crystal  symmetry  case  method  remark  log10 of the iodine solubility (atoms per host atom) at 100 °C  log10 of the iodine solubility (atoms per host atom) at 400 °C  log10 of the iodine solubility (atoms per host atom) at 800 °C
Mo  #229  bound vacancy–iodine pair, equilibrium vacancies, 1 bar I2, compound formation excluded  RPBE on rescaled r2SCAN geometries  not checked against measurements  -54.8  -32.6  -22.2
RuAl  Pm-3m  interstitial I, I takes a site of Al and pushes that atom out, under 1 bar each of HI and H2, if no compound forms  PBEsol on rescaled r2SCAN geometries  not checked against measurements; the lowest interstitial has a host atom off its site, which may take a high barrier to reach; the small cell strains the interstitial, raising its energy  -111.5  -64.0  -41.9